Calculated properties

Task: estimate the r²SCAN result for Al8Pt6Mg (R-3, #148).
Answer: electric field gradient V_zz at Pt -7.73 ×10²¹ V/m² and (V_xx − V_yy)/V_zz at the Pt site 0.11

Q: What does r²SCAN give for AuIrSr2N (P4/mmm, #123)?
A: The electric field gradient V_zz at Ir is -57.1 ×10²¹ V/m² and the (V_xx − V_yy)/V_zz at the Ir site is 0.00.